Calculated properties

[rev-vdW-DF2//r2SCAN+rVV10] amorphous TiO₂ with 4.1×10¹⁴ OH/cm², reaction O-[C6H11]* + HfCl4 → O-HfCl3* + [C6H11]Cl at a full inhibitor layer of 3-hexyne (bound by hexyne + H* → C6H11*; 2.7 per nm²), less one molecule per cell,, surface cell area 1.46 nm² (remark: not checked against measurements; one patch of a glass that a learned potential made; the separated products may be too high): net reaction energy with reactants and products at infinite separation = -0.09 eV
[PW6B95-D3(BJ)//ωB97X-D3(BJ)] intermediate in the gas-phase ligand-exchange reaction TaCl₅ + Al(CH₃)₃ → Ta(CH₃)Cl₄ + Al(CH₃)₂Cl, spin singlet, original and newly formed bonds coexisting (remark: not checked against measurements): enthalpy at 298 K with respect to the infinitely separated reactants = -85.8 kJ/mol